DFT results

We ran r2SCAN+rVV10 on MoCu2Se4 (I-42m, No. 121) and found that its isochoric specific heat at 298 K is 0.303 J/(g K).
When CrSi2 (Fddd, No. 70) is calculated with r2SCAN meta-GGA (remark: may be too low, without LO-TO splitting), the highest phonon frequency is 512 cm-1.
We ran r2SCAN meta-GGA on InZnON (Pmc21, No. 26) and found that its spontaneous polarisation is 94.7 μC/cm², its switching barrier upper bound is 48.0 meV/atom, its polar well depth upper bound is 48.0 meV/atom, its ideal switching field upper bound is 16.1 MV/cm and its non-polar reference's energy above the crystal is 48.0 meV/atom.
When AlGa7P8 (F-43m, No. 216) is calculated with r2SCAN meta-GGA (remark: signs depend on the cell's orientation), the second-harmonic coefficient (d14) is -38.4 pm/V.
When spinel Rh2CoO4 (600 K) is calculated with r2SCAN+U, the frequency below which heat is carried in 100 nm grains (50%) is 116 cm-1 and the frequency below which heat is carried in 100 nm grains (90%) is 240 cm-1.
We ran r2SCAN+rVV10 on Sn2Se3 (Cc, No. 9) (300 K) and found that its median free path (heat carriers) is 6.7 nm, its median speed (heat carriers) is 1.3 km/s and its median lifetime (heat carriers) is 4.8 ps.
When Ca2SrP2 (P-3m1, No. 164) is calculated with r2SCAN+rVV10, the computed band gap is 1.93 eV.
When mobile electrons in LuTlTe2 (R-3m, No. 166) is calculated with HSE06 with spin–orbit coupling, the Seebeck coefficient at 600 K (doping 1e+18 per cm³) is -667 μV/K, the Seebeck coefficient at 600 K (doping 1e+19 per cm³) is -470 μV/K, the Seebeck coefficient at 600 K (doping 1e+20 per cm³) is -275 μV/K and the Seebeck coefficient at 600 K (doping 1e+21 per cm³) is -103 μV/K.